Calculated properties

crystal	space group	case	functional	remark	result
monoclinic hafnia	P21/c, monoclinic	Fe interstitial, charge -1, spin 1/2, about C1 symmetry, nucleus: O with 4 Hf at 2.18 to 2.26 Å and 1 Fe at 2.20 Å, 2.2 Å from the atom with the most spin	HSE06	-	isotropic ¹⁷O hyperfine coupling a -40.1 MHz; axial ¹⁷O hyperfine coupling b (A∥ = a + 2b) -5.75 MHz; quadrupole coupling eQVzz/h of ¹⁷O -1.12 MHz; field-gradient asymmetry η 0.59; net spin on the atom (in its Voronoi cell) 0.024 electrons; net s spin on the atom (in its PAW sphere) 0.004 electrons
IGZO (InGaZnO4)	P2/m, monoclinic	vanadium on the Ga site, Ga and Zn ordered in rows, charge +1, spin 1/2, about Cs symmetry, nucleus: O with 1 V at 1.71 Å and 2 Zn at 2.05 Å, 1.71 Å from the atom with the most spin	HSE06	-	isotropic ¹⁷O hyperfine coupling a 8.05 MHz; axial ¹⁷O hyperfine coupling b (A∥ = a + 2b) 1.73 MHz; quadrupole coupling eQVzz/h of ¹⁷O 2.20 MHz; field-gradient asymmetry η 0.07; net spin on the atom (in its Voronoi cell) -0.047 electrons; net s spin on the atom (in its PAW sphere) -0.001 electrons
α-aluminum oxide	-	vacancy–vacancy defect pair (V_O–V_O), charge +1, spin 1/2, about Ci symmetry, nucleus: O with 4 Al at 1.83 to 2.01 Å, 3.57 Å from the atom with the most spin, mean of 2 alike	r2SCAN on HSE06 geometries	in a test radical the isotropic part was over 25% off the all-electron value	isotropic ¹⁷O hyperfine coupling a -8.95 MHz; axial ¹⁷O hyperfine coupling b (A∥ = a + 2b) -1.87 MHz
alpha-quartz silica	-	C–Cu defect pair (C_O–Cu_i), charge 0, spin 1/2, about C1 symmetry, nucleus: O with 2 Si at 1.61 to 1.63 Å, 2.79 Å from the atom with the most spin	r2SCAN on HSE06 geometries	in a test radical the isotropic part was over 25% off the all-electron value	isotropic ¹⁷O hyperfine coupling a -3.98 MHz; axial ¹⁷O hyperfine coupling b (A∥ = a + 2b) -3.51 MHz
B4 zinc oxide	-	As on the O site, charge 0, spin 1/2, about Cs symmetry, nucleus: O with 4 Zn at 1.96 to 1.98 Å, 3.3 Å from the atom with the most spin, mean of 2 alike	r2SCAN on HSE06 geometries	in a test radical the isotropic part was over 25% off the all-electron value	isotropic ¹⁷O hyperfine coupling a -11.1 MHz; axial ¹⁷O hyperfine coupling b (A∥ = a + 2b) -4.81 MHz
HZO (HfZrO4)	Pc, monoclinic	N on the O site, polar orthorhombic phase, Hf and Zr in alternate (001) planes, charge 0, spin 1/2, on the O site with 2 Hf and 1 Zr at a mean 2.11 Å, about C1 symmetry, nucleus: O with 2 Hf at 2.13 to 2.26 Å and 2 Zr at 2.13 to 2.28 Å, 2.84 Å from the atom with the most spin	DD-PBE0 on HSE06 geometries	this charge is never the stable one	isotropic ¹⁷O hyperfine coupling a -6.64 MHz; axial ¹⁷O hyperfine coupling b (A∥ = a + 2b) -3.94 MHz; quadrupole coupling eQVzz/h of ¹⁷O -1.19 MHz; net spin on the atom (in its Voronoi cell) 0.023 electrons